Calculated properties

* In2GaAl2Sb5 [Imm2], (100) surface, 4.5 Å film: DFT-PBE EA 3.78 eV
* thenardite (anhydrous sodium sulfate) [Fddd], (0 1 0) surface plane, film 12.2 angstroms in thickness: DFT (LDA) EA 2.47 eV
* zirconium titanate [P2/c], (0 0 1) surface plane, film 5.1 angstroms in thickness: DFT-PBE EA 3.02 eV
* cadmium(II) bromide, 2D form: DFT-r2SCAN EA 3.66 eV